At the r2SCAN with hybrid band edges level, amorphous Zr0.8Sr0.2O1.1N0.47 on GaN (remark: a learned potential made the glass) shows a valence band offset (barrier for holes) of -0.367 eV.